Calculated properties

## In₆W₀.₇₅Te₀.₂₅O₁₂ (No. 148), random alloy
HSE06 hybrid DFT results
theoretical electronic band gap: 3.43 eV

## GaSb0.622P0.378 (F-43m), random alloy
HSE06 hybrid DFT results
theoretical electronic band gap: 1.14 eV

## NiAs-type chromium(II) selenide
r2SCAN meta-GGA results
theoretical electronic band gap: 0.00 eV

## BiInO3 (Pna21)
r2SCAN meta-GGA results
theoretical electronic band gap: 3.47 eV

## silver metagermanate (No. 19)
r2SCAN meta-GGA results
theoretical electronic band gap: 0.43 eV
lab value: Ag2GeO3 (phase not stated): band gap 1.8 eV

## Ni₀.₂₅Mn₀.₇₅TiO₃ (No. 148), random alloy
HSE06 hybrid DFT results
theoretical electronic band gap: 3.34 eV

## Ni₀.₉₃₈Zn₀.₀₆₂O (No. 225), random alloy
HSE06 hybrid DFT results
theoretical electronic band gap: 4.24 eV

## chalcopyrite ZnSiAs2 (I-42d)
r2SCAN meta-GGA results
theoretical electronic band gap: 1.43 eV
lab value: band gap 1.7 eV (chalcopyrite, 298 K)

## Ba2Cu2FeF12 (P-1)
r2SCAN meta-GGA results
theoretical electronic band gap: 0.07 eV

## SrZr₀.₇₅Ru₀.₂₅O₃ (No. 62), random alloy
HSE06 hybrid DFT results
theoretical electronic band gap: 1.60 eV

## Hf₀.₅Zr₀.₅SiO₄ (No. 141), random alloy
HSE06 hybrid DFT results
theoretical electronic band gap: 6.65 eV

## Ba₂PdO₃ (No. 71)
r2SCAN meta-GGA results
theoretical electronic band gap: 0.29 eV